Computed values

Calculations on aqueous-phase rupture of the Si–O linkage by the OH⁻ ion in titanium silicate modeled as the cluster SiF3-OTi(OH)3 (associative pathway, 3 additional explicit waters, etchant concentration 1 mol/L) with PBE0-D3(BJ)/SMD//B3LYP-D4 (remark: this method missed its lab check; includes the metal's uptake of water; the metal may hold too few waters; forms with a further bridge, which can be much lower, were left out) yield a ΔG_TS4 relative to the sum of the isolated reactants (Si-O scission, T = 25 °C) of 9.8 kJ mol⁻¹ and a Gibbs free energy of the product complex relative to the separated reactants at 25 °C of -51.1 kJ mol⁻¹.
With RPBE on rescaled rev-vdW-DF2 geometries, we obtain for P adsorbed on Mo(100) (lowest-energy site at a coverage of 1.3 P/nm²) (remark: the same calculation in rev-vdW-DF2 missed its lab check on pure metals) an energy change on dissociating gaseous PH3 into one P adatom and 3/2 H2(g) (negative if energy is released) of -2.93 eV.
With r2SCAN ΔSCF, we obtain for a Zn atom (with a share of the trapped electrons; neighbours O at 1.87 and 2.02 Å; nearest metal Zn at 2.44 Å; 3.09 Å from the defect) at interstitial H (charge -1; as a hydroxyl; nearest metals Zn at 2.4 Å, Zn at 2.5 Å, Zn at 2.5 Å, Zn at 2.8 Å and Zn at 3.1 Å) in amorphous Ga-Zn mixed oxide with a molar Ga-to-Zn ratio of 1:5 (remark: not checked against measurements; a learned potential made the glass; it may ionize in a larger cell; metals trap two of the electrons, and in HSE06 such forms are almost never as stable as charge +1; without the cell's charged background, about 0.2 eV higher per unit of positive charge) a core-electron binding energy shift ΔCEBE of Zn 2p from the Zn mean in the defect-free film of -0.45 eV.
Calculations on the Hf-Zn pair (Hf_{Al}–Zn_{Al}) in sapphire (alumina) (charge +1, spin 1/2, about C1 symmetry, nucleus: O with 3 Al at 1.88 to 1.99 Å and 1 Zn at 1.95 Å, with the most spin) with r2SCAN on HSE06 geometries (remark: HSE06, which gave the structure, may spread the hole too far; in a test radical the isotropic part was over 25% off the all-electron value) yield a ¹⁷O Fermi contact term of -42.4 MHz and an anisotropic ¹⁷O hyperfine coupling constant b (A∥ = a + 2b) of -49.3 MHz.
With r²SCAN, we obtain for the metal atom (of those within 4 Å) whose 1s level changes most at interstitial H (charge +1) in a-Ga2O3 (remark: such values missed their lab check; a learned potential made the glass; some sites include a lasting rearrangement of the glass) a mean absolute ⁷¹Ga quadrupolar coupling constant C_Q for the 3 GaO_6 sites of 10.5 MHz.
With rev-vdW-DF2, we obtain for SiH3SiH2 adsorbed on Cl-precovered (9.5 nm⁻²) Si-terminated NiSi2(111) (slab cell with a surface area of 1.15 nm²) (remark: this method missed its lab check on clean surfaces; the surface itself rearranges; the layer rearranges into a higher form than its reference, and a lower one may exist) a ΔEf [SiH4(g)/H2(g) reference] of 0.52 eV and an adsorption energy relative to that on the clean surface (positive = destabilized) of 1.24 eV.
With r2SCAN ΔSCF on r2SCAN+rVV10 geometries, we obtain for a surface Zn atom (bonded to 4 O; 1.3 Å below the adsorbate-free surface's top heavy atom) beside intact adsorbed SiH4 on hydroxylated wurtzite ZnO(0001) (5.6 bridging OH/nm²) (adsorption density 0.92 nm⁻²) (remark: its lab check passed, but had no case like this; the slab has an unscreened polarization field; at best metastable, as a reacted form is lower; a bond of the surface opens) a final-state component of the Zn 2p3/2 CLS (referenced to the substrate line) of 0.20 eV.
Calculations on Sb on As's site at the As core of the Lomer edge dislocation in gallium arsenide (space group #216) (Burgers vector 1/2⟨110⟩, line along ⟨110⟩, glide plane (001), core structure: 5/7 ring, one defect per 16.0 Å of line) with HSE06 on r2SCAN geometries (remark: the same calculation in r2SCAN missed its lab check in Si; the crystal between the cell's cores is strongly sheared) yield a binding energy to the dislocation in charge state 0 (positive = attractive) of 0.40 eV.